First-principles data

B1WC predicts that tetragonal LiZnCdGaSe₄ (I-4, no. 82) ((110) biaxial strain, ε = +2.25%) has a calculated band gap of 2.2 eV.